With HISS, we obtain for C20H8Cl4N2 (space group P21/c) a calculated band-gap energy of 1.0 eV. With HSE06 hybrid DFT, we obtain for PbCd2ZnSe4 (space group P1, #1) (P1 order with 54% unlike pairs) a total energy with respect to the Cm configuration with 46% unlike-atom pairs of -6.081 meV/atom. Calculations on CsTaN2O8 (space group C2/m, #12) with DFT (PBEsol) (remark: doubtful) yield an electron effective mass of 1.09 m_0. With HSE06+D3(BJ), we obtain for C24F16N2 (space group P21/c) (remark: doubtful: it includes the strain energy of another functional's geometry) a formation energy of -0.7 eV atom⁻¹. Calculations on Zr4CoNi (space group I422, #97) with mBEEF yield a formation energy of -0.3 eV atom⁻¹. Calculations on Ir2PtNi (space group Cmcm) with MACE-MPA-0 (machine-learned potential) yield an atomic volume of 14 A^3/atom. With DFT (PBEsol), we obtain for Rb2Li4UO6 (space group P-3m1, #164) a hole conductivity effective mass (directional harmonic mean) of 1.751 m_0. With r2SCAN meta-GGA, we obtain for Nb8Co (space group Fmmm) (at 4 GPa) a net magnetization of 0.1 μB per atom. Calculations on AsP3 (space group R3m, #160) (-2.25% biaxial strain in the (0001) plane) with HSE06+D3(BJ) yield a calculated lowest direct band-gap energy E_dir of 2.003 eV. With rev-vdW-DF2, we obtain for H8TiAs2F6 (space group P-3m1, #164) a calculated band-gap energy of 4.7 eV. With HSE12s, we obtain for Mg3RuPd2Pb3 (space group P-62m, #189) a calculated band-gap energy of 0.0 eV. With r2SCAN meta-GGA, we obtain for ZrIr6Al (space group P4/mmm, #123) (+1% uniaxial strain along [001]) an atomic volume of 15 A^3/atom. With WC, we obtain for Mg5Pd4Ni (space group P4/mmm, #123) (remark: doubtful) a D(E) averaged from about 0.2 eV below to about 0.2 eV above EF of 0.330 states/eV per atom. With HSE06 hybrid DFT, we obtain for a sheet of Sn4Se3Te (+0.75% biaxial strain in its plane) (remark: doubtful) an electron effective mass of 0.16 m_0. Calculations on C12H8N2Te4 (space group P-1, #2) (+2% biaxial strain in the (001) plane, other dimensions held) with HSE06+D3(BJ) yield a calculated band-gap energy of 0.0 eV. Calculations on 2H-WS2 (+2.4% shear strain between [11-20] and [1-100]) with GFN1-xTB (tight binding) (remark: doubtful) yield an electron effective mass of 0.93 m_0. Measurements on ZrSe2 (1T, P-3m1) find a band gap of 1.1 eV. Calculations on ZrSe2 (space group R-3m, #166) with r²SCAN+D3(BJ) yield a calculated band-gap energy of 0.6 eV. With HSE06 hybrid DFT, we obtain for CrPd8 (space group I4/mmm, #139) (spins alternating (110) planes) a calculated band-gap energy of 0.0 eV. Calculations on Ca8Pd6CuAg (space group Fmm2, #42) (-3% biaxial strain in the (100) plane) with r2SCAN meta-GGA yield a D(E) averaged from about 0.4 eV below to about 0.4 eV above EF of 0.365 states/eV per atom, a strain energy of 11.95 meV/atom and a mean in-plane stress (negative in compression) of -2.622 GPa. With HSE12s, we obtain for W3FeS4 (space group P-1) a calculated band-gap energy of 1.1 eV. In the lab, BaSe (Fm-3m) shows a band gap of 3.7 eV. Calculations on BaSe (space group P63/mmc, #194) with TPSSh yield a calculated band-gap energy of 3.1 eV. With HSE06 hybrid DFT, we obtain for PbHg2SSe2 (space group Cmc21, #36) (remark: doubtful) an electron effective mass of 0.86 m_0. With DFT (PBEsol), we obtain for Sc3CoIn2 (space group P4/mmm, #123) an a of 3.153 Å, a length of lattice vector c of 11.66 Å, a volumetric mass density of 6.066 g/cc, an average nearest-neighbour interatomic distance of 2.885 Å, a shortest bond length from In to its first coordination sphere of 3.083 Å and a longest center-to-vertex distance in the In coordination polyhedron of 3.153 Å. With DFT (PBEsol), we obtain for Mn3Pd4In (space group I4/mmm, #139) (remark: not the ground state) a net magnetization of 1.6 μB per atom.